alpha-PbO (P4/nmm, #129), isolated sheet, 2 layers / rev-vdW-DF2 / cleavage energy 0.29 J/m²
MgCd2ZnS4 (P3m1), (11-20) surface, 4.0 Å film / PBEsol / surface energy 0.38 J/m²
NbTaC2 (11-20) surface (P-6m2, #187), 9.2 Å film / PBEsol (remark: doubtful: it includes the strain energy of another functional's geometry) / surface energy 2.83 J/m²
Ge3Si (11-20) surface (P3m1, #156), 12.0 Å film, hydrogen-capped / PBE / ionization energy 4.45 eV
Ni (Fm-3m), (111) surface, 18.0 Å film / PBE / magnetic moment 0.65 μB per atom
dhcp Pd (P6_3/mmc, #194) / LDA+SOC / density of states within about 0.2 eV of the Fermi level 2.117 states/eV per atom / mean Fermi velocity 2.295 10⁵ m/s
BiSbSeTe2 (R3m) / PBE+D3 (remark: doubtful: the gap is so narrow that the bands may be inverted) / hole mass (harmonic mean over directions) 0.077 m_e
SnGeO4 (P-42_1m, #113) / PBE+D3(BJ) (remark: doubtful: it includes the strain energy of another functional's geometry) / formation energy -1.59 eV per atom
WZ InAs (11-20) surface, 6.5 Å film / PBE+D3(BJ) / electron affinity 4.03 eV; vs lab value: InAs (cubic, F-43m): electron affinity = 4.9 eV
quartz (SiO2) (P3_221, #154) / PBE / lattice constant a 5.025 Å / lattice constant c 5.519 Å / density 2.480 g/cm³ / mean distance to the nearest neighbour 1.636 Å / shortest distance between two atoms 1.636 Å; vs lab value: a = 4.9, c = 5.4 Å (quartz, single crystal), density = 2.65 g/cm³ (β-quartz (low-temperature, trigonal), 298 K)
Ti (11-20) surface (P6/mmm, #191), 6.8 Å film / PW91 / surface energy 2.20 J/m²; vs lab value: Ti (P63/mmc): mean surface energy = 1.7 J/m²
Bi2Te3 (R-3m), sheet, 3 layers / PBE+D3(BJ) / mean distance to the nearest neighbour 3.099 Å / height between the outermost atoms 27.82 Å / mean spacing of the layers 10.15 Å
half-Heusler SnCuMg (110) surface, 11.0 Å film / PBE / mean distance to the nearest neighbour 2.671 Å / distance between the film's outermost nuclei 8.968 Å / shortest distance between two atoms 2.620 Å
HInO2 (100) surface (Pmn2_1, #31), 6.7 Å film / HSE06@PBE / ionization energy 8.05 eV
Al2NiRu (Fm-3m, #225) / PBE / density of states within about 0.4 eV of the Fermi level 0.376 states/eV per atom
Cd3ZnTeSSe2 (Cm) / PBEsol / volume 27.0 Å³ per atom
Al3Sb2As (P3m1), (11-20) surface, 4.3 Å film / HSE06@PBE / electron affinity 3.41 eV
awaruite (FeNi3), (111) facet, 8.2 Å film / PBE / density of states within about 0.2 eV of the Fermi level 0.843 states/eV per atom / spin polarisation near the Fermi level -69.31 % / largest spin moment on one atom 2.971 μB
Fe (Fm-3m), (111) surface, 11.8 Å film / LDA (remark: doubtful) / work function 5.29 eV; vs lab value: Fe (bcc, Im-3m): work function = 4.81 eV (single crystal, (111) face, photoemission)
Ga2SbAs (P3m1, #156), neutral v_As (site 1 of 3), 36-atom cell / PBE / calculated gap between filled and empty levels 0.000 eV
SiGeS2Se2 (P2_1/m, #11) / r²SCAN (remark: doubtful) / density of states within about 0.4 eV of the Fermi level 0.139 states/eV per atom
GaAl5As5P (Pmm2) / PBE / static dielectric constant 12.1
HfSiO4 (Cmmm, #65) / LDA / calculated smallest direct gap 1.761 eV
Ta2O5 (010) surface (Cmmm, #65), 13.0 Å film / PBE0@PBE / ionization energy 7.21 eV
Cd4S3Se (P-43m, #215), Cl_S, 1 in 12 / PBE / calculated widest gap near the Fermi level 0.802 eV / calculated gap between filled and empty levels 0.000 eV
Janus SnSSe / rev-vdW-DF2 / hole mass (harmonic mean over directions) 0.787 m_e
HgZnTe2 (P-4m2, #115) / PBE / highest zone-centre vibration of the computed cell 135.8 cm⁻¹ / energy of mixing from HgTe and ZnTe in the F-43m structure 14.10 meV/atom
TiCuNa2S4 (P-6m2, #187), neutral v_Cu, 32-atom cell, from the pure elements / MACE-MPA-0 (machine-learned potential) / formation energy 0.83 eV
Sc6Ga2AlInN10 (Amm2) / r²SCAN / hole mass (harmonic mean over directions) 0.506 m_e / energy of mixing from Sc3GaAlN5 and Sc3GaInN5 in the I4mm structure 9.612 meV/atom
GaIn3Br3 (Pm-3m, #221), Sn_Ga, 1 in 4 / r²SCAN / lattice constant a 5.938 Å / mean distance from the doped site to its 6 nearest neighbours 3.066 Å / change in volume per atom 0.759 %
BeGeAs2 (R3m) / PBE / volume 20.4 Å³ per atom
Ag2CuIn (P3m1), (11-20) surface, 6.0 Å film / PBEsol / mean distance to the nearest neighbour 2.621 Å / distance between the film's outermost nuclei 5.182 Å / shortest distance between two atoms 2.461 Å